Crystal & System & Method & Shortest interfacial O–Mo bond, adsorbate O to surface Mo [Å] & Shortest interfacial C–Mo bond, adsorbate C to surface Mo [Å] & Longest O-C bond length in the adsorbate [Å] & Intramolecular O–H bond length of the adsorbed species [Å] \\
\hline
COOH on Mo(321) with 7.2 preadsorbed Cl atoms per nm² & supercell area of 1.11 nm² & rev-vdW-DF2 & 2.15 & 2.14 & 1.34 & 0.99 \\